TiTa$_{2}$Nb$_{3}$N$_{6}$ [P3m1], +0.8% isotropic strain within the (0001) plane by rev-vdW-DF2 -> density of states within about 0.4 eV of the Fermi level 0.311 states/eV per atom